| compound | symmetry | method | remark | mixing enthalpy with respect to P4mm TaNb₃Se₂ and P4mm Nb₃VSe₂ [meV/atom] |
|---|---|---|---|---|
| TaNb₆VSe₄ | I4mm | optB88-vdW | doubtful: it includes the strain energy of another functional's geometry | 7.527 |